Computed values

* Ca₂MgIr₂In₃ in Cm, monoclinic: r2SCAN calculated band gap with spin-orbit coupling 0.00 eV